Computed values

1. Sc5SbTe4 [I4/m]: vdW-DF-cx density of states within about 0.2 eV of the Fermi level 0.694 states/eV per atom
2. Y2ZrZn3(10-10) [P-3m1], 12.6 Å thick layer: DFT (PBEsol) density of states within about 0.2 eV of the Fermi level 1.011 states/eV per atom
3. SrIr2CuGa4(11-20) [R-3m], 6.3 Å thick layer: HSE06 hybrid DFT density of states within about 0.2 eV of the Fermi level 0.428 states/eV per atom
4. Sb3Se4 [R-3m], free-standing 2D crystal, 1 monolayer: HSE06+D3(BJ) density of states within about 0.2 eV of the Fermi level 0.340 states/eV per atom
5. Ti2WRu [P4/mmm]: optB88-vdW density of states within about 0.2 eV of the Fermi level 0.792 states/eV per atom, mean Fermi velocity 4.997 10⁵ m/s
6. ZnAl3(110) [P4/mmm], 4.0 Å thick layer: WC (remark: doubtful) density of states within about 0.2 eV of the Fermi level 0.417 states/eV per atom
7. IrRhCoAl3(110) [P4mm], 4.2 Å thick layer: DFT (PBEsol) (remark: doubtful) density of states within about 0.2 eV of the Fermi level 0.976 states/eV per atom
8. Zr2W2C3 [R-3m], (11-20) surface, 7.8 Å film: HSE12s (remark: doubtful: the cells may differ in a second way, such as a distortion that only some of them made, so their differences needn't come from the stated change) density of states within about 0.2 eV of the Fermi level 0.147 states/eV per atom
9. Rh4Co [C2/m], (001) surface, 16.8 Å film: DFT (PBEsol) density of states within about 0.2 eV of the Fermi level 1.534 states/eV per atom, spin polarisation near the Fermi level -8.92 %, largest spin moment on one atom 1.580 μB
10. Sr2Ca3Zn2 [C2/m]: DFT-LDA density of states within about 0.2 eV of the Fermi level 1.154 states/eV per atom
11. Ba4Au3 [P-1]: WC density of states within about 0.2 eV of the Fermi level 0.616 states/eV per atom
12. MgRuRhSi [F-43m]: HSE06 hybrid DFT density of states within about 0.2 eV of the Fermi level 0.216 states/eV per atom, mean Fermi velocity 10.41 10⁵ m/s
13. MgLaCu2Al(100) [I-4m2], 4.1 Å thick layer: HSEsol (remark: doubtful) density of states within about 0.2 eV of the Fermi level 0.740 states/eV per atom
14. YSc2S3 [P-3m1]: HSE06 hybrid DFT density of states within about 0.2 eV of the Fermi level 0.426 states/eV per atom
15. Ca2YAg(110) [P4mm], 7.7 Å thick layer: r2SCAN meta-GGA (remark: doubtful) density of states within about 0.2 eV of the Fermi level 1.081 states/eV per atom
16. CaMgAuIn(110) [C2/m], 12.4 Å thick layer: PBEsol+D3(BJ) density of states within about 0.2 eV of the Fermi level 0.557 states/eV per atom
17. Fe2Co [Fmmm], (001) surface, 17.8 Å film: DFT (PBEsol) (remark: doubtful) density of states within about 0.2 eV of the Fermi level 0.839 states/eV per atom
18. Ti2Pt3Zn(100) [C2/m], 8.2 Å thick layer: HSE12 density of states within about 0.2 eV of the Fermi level 0.209 states/eV per atom, spin polarisation near the Fermi level -3.64 %, largest spin moment on one atom 0.838 μB
19. ZrCuSi [Pnma], (001) surface, 14.4 Å film: r2SCAN meta-GGA density of states within about 0.2 eV of the Fermi level 0.580 states/eV per atom
20. La3IrPt(110) [C2/m], 8.2 Å thick layer: optPBE-vdW density of states within about 0.2 eV of the Fermi level 0.951 states/eV per atom
21. VCr [Cmmm]: LDA (VWN) density of states within about 0.2 eV of the Fermi level 0.902 states/eV per atom, mean Fermi velocity 4.679 10⁵ m/s
22. Ca3Mg2In3(010) [Immm], 12.3 Å thick layer: DFT (PBEsol) density of states within about 0.2 eV of the Fermi level 0.635 states/eV per atom
23. HfTiV2O8(010) [Cmmm], 9.9 Å thick layer: DFT (PBEsol) density of states within about 0.2 eV of the Fermi level 0.361 states/eV per atom, spin polarisation near the Fermi level 99.94 %, largest spin moment on one atom 1.128 μB
24. Ta2CSb2 [R-3m]: r2SCAN+D3(BJ) density of states within about 0.2 eV of the Fermi level 0.421 states/eV per atom
25. BaGa4(100) [I4/mmm], 6.8 Å thick layer: r2SCAN meta-GGA density of states within about 0.2 eV of the Fermi level 0.529 states/eV per atom
26. TaFeGe [P6_3mc]: r2SCAN meta-GGA density of states within about 0.2 eV of the Fermi level 0.321 states/eV per atom, spin polarisation near the Fermi level -26.30 %, largest spin moment on one atom 1.870 μB
27. BaFeP(100) [P4/nmm], 17.1 Å thick layer: r2SCAN meta-GGA density of states within about 0.2 eV of the Fermi level 0.786 states/eV per atom
28. CaNiAl, (010) film, about 8 Å thick (on the ordered crystal's own axes), with Co for the outermost Ni: r2SCAN meta-GGA density of states within about 0.2 eV of the Fermi level 0.677 states/eV per atom, spin polarisation near the Fermi level -10.06 %, largest spin moment on one atom 1.640 μB
29. HfGaAl(100) [P4/nmm], 7.7 Å thick layer: r2SCAN meta-GGA density of states within about 0.2 eV of the Fermi level 0.522 states/eV per atom
30. SrCuAs [P63/mmc]: DFT-LDA density of states within about 0.2 eV of the Fermi level 0.105 states/eV per atom
31. CrPd2Au6(010) [C2/m], 4.0 Å thick layer: r2SCAN meta-GGA (remark: not the ground state) density of states within about 0.2 eV of the Fermi level 0.609 states/eV per atom, spin polarisation near the Fermi level 39.22 %, largest spin moment on one atom 3.930 μB
32. Ta2WMo [P4mm]: DFT-LDA density of states within about 0.2 eV of the Fermi level 0.597 states/eV per atom, mean Fermi velocity 7.260 10⁵ m/s